According to PET-MAD-S 1.6 (machine-learned potential), In4Al2P3Sb3 (Cm) has a modulus of rigidity (Hill average) of 26.02 GPa, a polycrystalline Young's modulus (Hill) of 67.50 GPa, a Poisson's ratio (Hill) of 0.297 and a theoretical Vickers hardness (H_v, empirical model) of 3.929 GPa.
According to SevenNet-l3i5 (machine-learned potential), WMo7N8 (P-6m2) has a modulus of rigidity (Hill average) of 118.1 GPa, a polycrystalline Young's modulus (Hill) of 320.8 GPa, a second-order elastic constant C11 of 510.7 GPa, a second-order elastic constant C12 of 292.0 GPa, a second-order elastic constant C13 of 277.2 GPa and a second-order elastic constant C33 of 715.0 GPa.
According to SevenNet-0 (machine-learned potential), TaWCN (Pmm2) has a modulus of rigidity (Hill average) of 112.8 GPa, a polycrystalline Young's modulus (Hill) of 299.6 GPa and a Poisson's ratio (Hill) of 0.328.
At the DFT (PBEsol) level, Y2Sc3N5 (Immm) shows a modulus of rigidity (Hill average) of 141.9 GPa and a polycrystalline Young's modulus (Hill) of 341.1 GPa.